Simulation summary

When an O vacancy with added F near the interface of amorphous La2O3 on amorphous SiO2 (6.1 Å into the amorphous La2O3 from interface 1) is calculated with HSE06 hybrid DFT (remark: one site in one model; a metastable level; includes a wider rearrangement of the stack; involves a charge at which the stack's own anions bond to each other; this method missed its lab check), the (+3/+2) charge transition level above the VBM of amorphous La₂O₃ is 1.86 eV.